{"formula": "monoclinic CsBiGeS4", "sg": "P21/c, #14", "xc": "r2SCAN+rVV10", "C46 [GPa]": 0.0}